a 4-atom Ta cluster on bare TaC(100) (lowest form found, unreacted with the surface) was studied in r2SCAN+rVV10 (remark: this method missed its lab check; the intact adatom is only metastable), where its energy released per atom when isolated adatoms aggregate into the cluster (positive if exothermic) equals 1.73 eV.
Within HSE06+D3(BJ)//r2SCAN+rVV10, the Ti_n cluster (n = 4) on silylated α-cristobalite SiO2(101) (OSiMe3 coverage 2.4 nm⁻², OH coverage 2.4 nm⁻²) (minimum-energy configuration found, non-reacted with the surface) (remark: the same calculation in r2SCAN+rVV10 missed its lab check; may include a change of the surface itself; an atom lies within the surface; a lower flat form between the capping groups may have been missed; a much lower form may have been missed; rests on an intact structure that is metastable against reacting with the surface; the flat form may be barely stable, or a saddle) is found to have an energy released per atom when isolated adatoms aggregate into the cluster (positive if exothermic) of 1.57 eV, a binding energy per atom relative to free atoms (positive = bound) of 2.16 eV and a ΔE of fission into supported clusters of size 2 and 2 of 1.45 eV.